First-principles data

We ran r²SCAN on an O atom (bonded to 4 In; 3.27 Å from the defect) at an O vacancy holding one H (charge +1; as H on metal; the missing O was bonded to 3 In; nearest metals In at 1.9 Å, In at 2.0 Å, In at 2.9 Å, In at 3.6 Å and In at 3.7 Å) in amorphous In2O3 (remark: not checked against measurements; a learned potential made the glass; without the cell's charged background, about 0.2 eV higher per unit of positive charge; with the core hole its sign may differ) and found that its initial-state O 1s binding-energy shift (relative to its element's mean in the defect-free film) is 0.39 eV and its initial-state O 1s binding-energy shift (relative to the same atom without the defect) is 0.08 eV.
We ran r²SCAN on an O atom (bonded to 2 In and 1 Ga; 2.99 Å from the defect) at an O vacancy holding one H (charge +1; as H on metal; the missing O was bonded to 2 In and 1 Ga; nearest metals In at 2.0 Å, In at 2.1 Å, Ga at 3.0 Å, In at 3.3 Å and Zn at 3.3 Å) in amorphous In-Ga-Zn-O (In:Ga:Zn = 1:2:1) (remark: not checked against measurements; a learned potential made the glass; without the cell's charged background, about 0.2 eV higher per unit of positive charge; with the core hole its sign may differ) and found that its initial-state O 1s binding-energy shift (relative to its element's mean in the defect-free film) is -0.21 eV and its initial-state O 1s binding-energy shift (relative to the same atom without the defect) is 0.16 eV.
When an O atom (neighbours Zn at 2.00 Å (which has 4 O), In at 2.09 Å (5 O), In at 2.20 Å (5 O), In at 2.45 Å (6 O); 2.23 Å from the defect) at an O vacancy (charge +2; the missing O was bonded to 2 In, 1 Ga and 1 Zn; nearest metals Zn at 2.0 Å, In at 2.3 Å, In at 2.4 Å, Ga at 2.5 Å and Ga at 2.7 Å) in amorphous In-Ga-Zn-O (In:Ga:Zn = 4:2:3) is calculated with r²SCAN (remark: not checked against measurements; a learned potential made the glass; without the cell's charged background, about 0.2 eV higher per unit of positive charge; with the core hole its sign may differ), the initial-state O 1s binding-energy shift (relative to its element's mean in the defect-free film) is 0.41 eV and the initial-state O 1s binding-energy shift (relative to the same atom without the defect) is 0.95 eV.
When an O vacancy (charge +2) in amorphous In-Ga-Zn-O (In:Ga:Zn = 3:2:1) is calculated with r²SCAN (remark: not checked against measurements; a learned potential made the glass; without the cell's charged background, about 0.2 eV higher per unit of positive charge; with the core hole its sign may differ; some sites include a lasting rearrangement of the glass), the initial-state O 1s binding-energy shift (averaged over the O within 4 Å of the defect, relative to the same atoms without it, mean over 8 sites) is 0.08 eV, the initial-state O 1s binding-energy shift (averaged over the O within 4 Å of the defect, relative to the same atoms without it, lowest of 8 sites) is -0.06 eV and the initial-state O 1s binding-energy shift (averaged over the O within 4 Å of the defect, relative to the same atoms without it, highest of 8 sites) is 0.27 eV.
When an O atom (bonded to 2 Ga; to 3 Ga without the defect; 3.30 Å from the defect) at interstitial H (charge -1; as a hydroxyl; nearest metals Ga at 2.2 Å, Ga at 2.7 Å, Ga at 3.0 Å, Ga at 3.2 Å and Ga at 3.3 Å) in amorphous form of Ga2O3 is calculated with r²SCAN (remark: not checked against measurements; a learned potential made the glass; metals trap two of the electrons, and in HSE06 such forms are almost never as stable as charge +1; includes a lasting rearrangement of the glass; without the cell's charged background, about 0.2 eV higher per unit of positive charge; with the core hole its sign may differ), the initial-state O 1s binding-energy shift (relative to its element's mean in the defect-free film) is -0.52 eV and the initial-state O 1s binding-energy shift (relative to the same atom without the defect) is -0.96 eV.
When an O atom (bonded to 3 In; to 3 In and 1 Zn without the defect; 1.48 Å from the defect) at interstitial H (charge +1; as a hydroxyl; nearest metals Zn at 2.3 Å, In at 2.6 Å, Ga at 2.7 Å, In at 2.7 Å and In at 2.9 Å) in amorphous In-Ga-Zn-O (In:Ga:Zn = 4:1:1) is calculated with r²SCAN (remark: not checked against measurements; a learned potential made the glass; includes a lasting rearrangement of the glass; without the cell's charged background, about 0.2 eV higher per unit of positive charge; with the core hole its sign may differ), the initial-state O 1s binding-energy shift (relative to its element's mean in the defect-free film) is 0.14 eV and the initial-state O 1s binding-energy shift (relative to the same atom without the defect) is 0.21 eV.
When an O atom (bonded to 1 In, 1 Ga and 2 Zn; 2.96 Å from the defect) at an O vacancy holding one H (charge -1; as H on metal; the missing O was bonded to 1 Ga and 3 Zn; nearest metals Zn at 2.0 Å, Ga at 2.2 Å, Zn at 2.5 Å, Zn at 2.5 Å and Zn at 2.7 Å) in a-InGaZnO4 (low density, 5.53 g/cc) is calculated with r²SCAN (remark: not checked against measurements; a learned potential made the glass; it may ionize in a larger cell; metals trap two of the electrons, and in HSE06 such forms are almost never as stable as charge +1; without the cell's charged background, about 0.2 eV higher per unit of positive charge; with the core hole its sign may differ), the initial-state O 1s binding-energy shift (relative to its element's mean in the defect-free film) is 0.64 eV and the initial-state O 1s binding-energy shift (relative to the same atom without the defect) is 0.32 eV.
We ran r²SCAN on an O atom (neighbours Zn at 1.94 Å (which has 5 O), In at 2.12 Å (5 O), In at 2.31 Å (6 O), In at 2.33 Å (6 O)) in amorphous In-Ga-Zn-O (In:Ga:Zn = 3:1:2) (defect-free, melt-quenched sample 1) (remark: not checked against measurements; a learned potential made the glass) and found that its initial-state O 1s binding-energy shift (relative to its element's mean in the defect-free film) is 0.28 eV.
When an O atom (bonded to 1 Ga and 2 Zn; 2.77 Å from the defect) at an O vacancy (charge +2; the missing O was bonded to 2 In and 1 Zn; nearest metals In at 2.1 Å, In at 2.4 Å, Zn at 2.7 Å, Ga at 3.1 Å and Zn at 3.4 Å) in amorphous In-Ga-Zn-O (In:Ga:Zn = 2:1:2) is calculated with r²SCAN (remark: not checked against measurements; a learned potential made the glass; without the cell's charged background, about 0.2 eV higher per unit of positive charge; with the core hole its sign may differ), the initial-state O 1s binding-energy shift (relative to its element's mean in the defect-free film) is -0.03 eV and the initial-state O 1s binding-energy shift (relative to the same atom without the defect) is 0.37 eV.
When an O atom (bonded to 3 Ga; 3.75 Å from the defect) at interstitial H (charge +1; as a hydroxyl; nearest metals Ga at 2.5 Å, Ga at 2.5 Å, Ga at 2.7 Å, Ga at 2.7 Å and Ga at 2.8 Å) in amorphous In-Ga-Zn oxide (In:Ga:Zn = 1:4:1) is calculated with r²SCAN (remark: not checked against measurements; a learned potential made the glass; without the cell's charged background, about 0.2 eV higher per unit of positive charge; with the core hole its sign may differ), the initial-state O 1s binding-energy shift (relative to its element's mean in the defect-free film) is -0.65 eV and the initial-state O 1s binding-energy shift (relative to the same atom without the defect) is 0.21 eV.
We ran r²SCAN on an O atom (bonded to 1 In, 1 Ga and 1 Zn; 3.01 Å from the defect) at an O vacancy (charge +2; the missing O was bonded to 2 In and 2 Ga; nearest metals In at 2.2 Å, In at 2.5 Å, Ga at 2.5 Å, Ga at 2.6 Å and In at 3.0 Å) in amorphous In-Ga-Zn-O (In:Ga:Zn = 2:1:1) (remark: not checked against measurements; a learned potential made the glass; includes a lasting rearrangement of the glass; without the cell's charged background, about 0.2 eV higher per unit of positive charge; with the core hole its sign may differ) and found that its initial-state O 1s binding-energy shift (relative to its element's mean in the defect-free film) is -0.04 eV and its initial-state O 1s binding-energy shift (relative to the same atom without the defect) is 0.28 eV.
We ran r²SCAN on an O atom (bonded to 2 Ga and 1 Zn; 2.75 Å from the defect) at an O vacancy holding one H (charge -1; as H on metal; the missing O was bonded to 1 In, 1 Ga and 2 Zn; nearest metals Ga at 1.5 Å, Zn at 1.9 Å, Zn at 2.6 Å, In at 2.7 Å and Ga at 3.6 Å) in amorphous In-Ga-Zn-O (In:Ga:Zn = 1:3:2) (remark: not checked against measurements; a learned potential made the glass; it may ionize in a larger cell; metals trap two of the electrons, and in HSE06 such forms are almost never as stable as charge +1; without the cell's charged background, about 0.2 eV higher per unit of positive charge; with the core hole its sign may differ) and found that its initial-state O 1s binding-energy shift (relative to its element's mean in the defect-free film) is 0.19 eV and its initial-state O 1s binding-energy shift (relative to the same atom without the defect) is -0.23 eV.